With DFT-HSE06, we obtain for the (11-20) surface of MgHgS2 (R-3m) (3.9 Å film) a calculated minimum vertical band gap of 3.902 eV.
With HISS+SOC, we obtain for a 2D form of ZrSnS3Se (Pmn21) (2-layer stack) a calculated minimum vertical band gap of 1.838 eV.
With HSE12, we obtain for the (111) surface plane of Mg2RuH6 (Fm-3m) (7.6-Å-thick slab) a calculated minimum vertical band gap of 4.901 eV.
With DFT-r2SCAN, we obtain for the (010) surface plane of Cs2PdSb2 (Cmcm) (15.1-Å-thick slab) a calculated minimum vertical band gap of 1.260 eV.
With DFT-r2SCAN, we obtain for a (11-20)-oriented slab of Cs3K2AuAs2 (thickness ≈ 9 Å, indices referred to the ordered cell, Ag substituted for the outermost Au) a calculated minimum vertical band gap of 0.514 eV.
With HSE12, we obtain for a 2D form of Hf2SnSe6 (P-31m) (2-layer stack) a calculated minimum vertical band gap of 1.609 eV.
With DFT-PBEsol, we obtain for the (11-20) surface plane of NaAcPo2 (R-3m) (12.0-Å-thick slab) a calculated minimum vertical band gap of 0.988 eV.
With GW (G0W0@r2SCAN), we obtain for a 2D form of CaCdI4 (C2/m) (1 layer thick) a calculated minimum vertical band gap of 5.162 eV.